Computed values

crystal	space group	theory	result
tetragonal Pd9TeV2	P4/mmm, #123	r²SCAN	absolute value of the spin moment μ_S at the V site (SOC included) 1.67 μ_B
tetragonal Am2AuPd3Si4	P-4m2, #115	r²SCAN	N(E_F) including spin-orbit coupling 0.79 per eV per atom
monoclinic Hf2SbSe6	C2/m, #12	r²SCAN+rVV10	absorptive part of the interband relative permittivity at 3 eV 8.5; absorptive part of the interband relative permittivity at 5 eV 8.7
orthorhombic MnNiPtRh	Pmmm, #47	r²SCAN	logarithmic derivative of the magnetic moment with respect to volume 0.81; bulk modulus 200 GPa
orthorhombic Cu2O5Sr2	Ima2, #46	r²SCAN	average volume of strontium atoms by Bader partitioning 15.9 Å^3; average volume of copper atoms by Bader partitioning 9.7 Å^3; average volume of oxygen atoms by Bader partitioning 13.2 Å^3
orthorhombic CuO2Pd	Pmmm, #47	r²SCAN+U	Cu 3d orbital occupancy per atom 9.3; occupied Cu 3d band centre relative to E_F -5.02 eV; Pd 4d orbital occupancy per atom 8.5; occupied Pd 4d band centre relative to E_F -3.15 eV; O 2p orbital occupancy per atom 5.0; occupied O 2p band centre relative to E_F -5.43 eV
hexagonal BaGe4N7Y	P63mc, #186	HSE06	computed band-gap energy 2.84 eV
monoclinic NiRhZr2	P21/m, #11	r²SCAN	absorptive part of the interband relative permittivity at 3 eV 18; absorptive part of the interband relative permittivity at 5 eV 11
monoclinic Ba3In4Zn2	C2/m, #12	r²SCAN	incompressibility 32 GPa
CsAg3HfS4	P-43m	r²SCAN+rVV10	nearest-neighbour bond length d(Hf–S) 2.37 Å; nearest-neighbour bond length d(Ag–S) 2.66 Å; nearest-neighbour bond length d(Cs–S) 3.16 Å
TiNiPt3	C2/m	r²SCAN	ρλ along the worst axis 20.6 ×10⁻¹⁶ Ω m²; degree of transport spin polarisation 29 %
orthorhombic AsNbO4	Pnna, #52	r²SCAN	volume 13.4 Å^3/atom
orthorhombic Sb5Se	Imm2, #44	r²SCAN+rVV10	average volume of antimony atoms by Bader partitioning 29.0 Å^3; average volume of selenium atoms by Bader partitioning 28.9 Å^3
cubic BiPd6Y12	Im-3, #204	r²SCAN	electric field gradient V_zz at Bi 0.00 ×10²¹ V/m²
hexagonal AgGaHf	P-6m2, #187	r²SCAN	real part of the relative permittivity at 633 nm 3.3; imaginary part of the dielectric function at 633 nm 19
orthorhombic Cu2Rb2Te4V	C222, #21	r²SCAN+rVV10	computed SOC-corrected band gap 0.00 eV